1. CH3C(CH2)O/Ru(0001) adsorption system: optB88-vdW//rev-vdW-DF2 (remark: the same calculation in rev-vdW-DF2 missed its lab check) energy of formation from CH4(g), H2O(g) and H2(g) 1.80 eV
2. a-InGaZnO (In:Ga:Zn = 1:3:2), In atom (with a share of the trapped electrons; neighbours O at 2.12, 2.15 and 2.23 Å; nearest metal Ga at 2.67 Å; 1.44 Å from the defect) at an O vacancy (charge 0; the missing O was bonded to 2 In, 1 Ga and 1 Zn; nearest metals In at 1.4 Å, Ga at 1.6 Å, In at 2.5 Å, Zn at 2.6 Å and Ga at 3.7 Å): r2SCAN meta-GGA (remark: a learned potential made the glass) increase in s-electron count within the atomic sphere relative to the same atom without the defect 0.16
3. pristine W(110), reaction HfCl4 → HfCl3* + Cl* at a full inhibitor layer of bis(dimethylamino)dimethylsilane (bound by SiMe2(NMe2)2 → SiC4H12N* + C2H6N*; 1.3 per nm²), 1.48 nm² surface unit cell, gas-phase pressure of 10 Pa: transition-state theory on r2SCAN+rVV10 (remark: not checked against measurements; from a constrained structure, not a true saddle; the inhibitors move aside, over an unknown barrier; the top may be a constrained point on the way into the layer; with estimated vibrations) activation energy for reaction out of the adsorbed state from the Arrhenius equation at 250 °C 0.19 eV, log10 of the pre-exponential factor for the reaction from the adsorbed state in s⁻¹ at 250 °C 12.1, log10 of the first-order rate constant for reaction of the adsorbed species, in s⁻¹, at 250 °C 10.3, log10 kr (reverse reaction, kr in s⁻¹) at 250 °C 3.2, log10(forward TOF / s⁻¹) at 250 °C, without the back reaction 1.1
4. slab model of the monoclinic ZrO2 (011) surface (P21/c, free-standing, 8 cation layers), each surface carrying 1 added H2O per 38 Å²: r2SCAN+rVV10 (remark: not checked against measurements) ΔE vs. bulk m-phase (P21/c) and free H2O at 0 K 256.3 meV per cation
5. zinc-blende Ge0.5Si0.5 (F-43m), F interstitial defect, ordered approximant, net defect charge -1 e, 1×10²⁶ defects/m³, e-ph scattering omitted: r2SCAN + T-matrix and Boltzmann transport (remark: this method missed its lab check on dopants that give free carriers; the real, disordered material conducts heat much less well) κ_lat at 300 K with defect-induced IFC changes alone (defect mass set to zero) 92.7 W/m-K
6. (110) slab in vacuum with 10 cation layers cleaved from bulk rock-salt MgO (space group Fm-3m), (2×2) surface cell, 2 extra O in peroxide form per face per 50 Å²: r2SCAN+rVV10 (remark: not checked against measurements; the k-mesh can miss a band edge) mean ionization potential (IP) of the top and bottom surfaces 5.69 eV, electron affinity χ (two-surface average) 2.02 eV, calculated energy gap (counting any surface states) 3.66 eV
7. AlHCl2 on Al-terminated Al3Ti(110): optB88-vdW//rev-vdW-DF2 (remark: the same calculation in rev-vdW-DF2 missed its lab check) E_ads (negative if bound) -1.90 eV, formation energy with Al(s), HCl(g) and H2(g) as reference states -3.81 eV
8. Cl/Ge(111), reaction SiH2(g) + Cl* → SiH2Cl* (insertion in a surface bond) at a surface Ge atom, A = 1.25 nm² per surface cell: RPBE//r2SCAN+rVV10 (remark: not checked against measurements; a barrierless path may exist; other bonds change too; the products lie above the transition state; the saddle covers only part of the step) activation energy from the start of the reaction path 1.11 eV
9. interstitial O near the interface of amorphous HfO2 on amorphous InGaZn4O7, 3.3 Å into the amorphous InGaZn4O7 from interface 1, bonded to 1 O + 2 Zn at charge 0, bonded to 1 Hf + 3 Zn at charge -2, Fermi level at the VBM of amorphous InGaZn4O7, against O2 molecules: r2SCAN meta-GGA (remark: one site in one model; includes a wider rearrangement of the stack; the defect moves or rebonds away from this site; not converged with the cell's size; its depth differs with its charge; not checked against measurements) formation energy of the -2 charge state 1.99 eV
10. polar orthorhombic (Pca21) HfO2, (011) film at -1% biaxial strain, single domain, axis 1 the long one and 3 along the polarization as counted from fluorite: r2SCAN meta-GGA (remark: not checked against measurements) elastic constant C11 431 GPa, elastic constant C22 435 GPa, elastic constant C33 421 GPa, elastic constant C23 143 GPa, elastic constant C13 130 GPa, elastic constant C12 169 GPa
11. Al/Ni-terminated NiAl(110) with adsorbed CH3I: rev-vdW-DF2 (remark: this method missed its lab check) E_ads (negative if bound) -0.49 eV, energy of formation from CH4(g), HI(g) and H2(g) 0.17 eV
12. 6-atom Cu cluster on the bare InP(110) surface: r2SCAN+rVV10 (remark: this method missed its lab check; reactions weren't searched for, so a lower one may exist) energy of the configuration with broken surface bonds relative to the lowest-energy intact one -1.02 eV
13. gaseous CH2ClBr, name: bromochloromethane: ωB97X-D3(BJ) zero-point energy 0.797 eV, ω_min (harmonic) 233 cm⁻¹, largest harmonic wavenumber 3236 cm⁻¹
14. a-InGaZnO (In:Ga:Zn = 1:1:4), In atom (neighbours O at 2.09, 2.12, 2.17, 2.19, 2.35 and 2.46 Å; nearest metal Zn at 2.97 Å; 3.96 Å from the defect) at interstitial H (charge +1; as a hydroxyl; nearest metals Zn at 2.4 Å, Ga at 2.5 Å, Zn at 2.7 Å, Zn at 2.7 Å and Zn at 2.7 Å): r2SCAN ΔSCF (remark: not checked against measurements; a learned potential made the glass; includes a lasting rearrangement of the glass; without the cell's charged background, about 0.2 eV higher per unit of positive charge) In 3d chemical shift in binding energy, referenced to the average of all In sites in the defect-free film 0.17 eV
15. a-InGaZnO4, O atom (bonded to 3 In and 1 Ga; 3.08 Å from the defect) at interstitial H (charge -1; as H on metal; nearest metals Zn at 1.7 Å, Ga at 1.9 Å, In at 3.0 Å, In at 3.3 Å and Zn at 3.4 Å): r2SCAN meta-GGA (remark: such values missed their lab check; a learned potential made the glass; usually not the lowest form at this charge; the sign means little, as η is near 1) oxygen-17 quadrupolar coupling C_Q 2.69 MHz, η (EFG) 0.96
16. the gas-phase dissociative ionization e⁻ + NBr3 → NBr2⁺ + Br + 2 e⁻: B2GP-PLYP-D3(BJ)//ωB97X-D3(BJ) (remark: not checked against measurements) 0 K thermochemical limit for the reaction 10.65 eV